Ge on the Al site next to Si on the Al site (Ge_Al–Si_Al) in wurtzite aluminum nitride (P63mc, hexagonal) (charge +1, spin 1/2, about Cs symmetry, nucleus: N with 3 Al at 1.90 to 1.91 Å and 1 Ge at 1.93 Å, 1.93 Å from the atom with the most spin, mean of 2 alike) was studied in PBEsol on HSE06 geometries (remark: this charge is never the stable one), where its ¹⁴N isotropic hyperfine coupling constant equals 30.5 MHz, its dipolar hyperfine coupling T of ¹⁴N (A∥ = A_iso + 2T) equals 2.50 MHz, its ¹⁴N quadrupole coupling constant e²qQ/h equals 1.67 MHz and its net spin within the atom's Voronoi cell equals 0.059 electrons.
Al on Ga's site next to Be on Ga's site in wurtzite GaN (P63mc) (charge 0, spin 1/2, about Cs symmetry, nucleus: N with 4 Ga at 1.95 Å, 2.99 Å from the atom with the most spin, mean of 2 alike) was studied in PBEsol on HSE06 geometries, where its ¹⁴N isotropic hyperfine coupling constant equals 2.77 MHz, its dipolar hyperfine coupling T of ¹⁴N (A∥ = A_iso + 2T) equals 2.84 MHz, its ¹⁴N quadrupole coupling constant e²qQ/h equals 0.26 MHz and its net spin within the atom's Voronoi cell equals 0.053 electrons.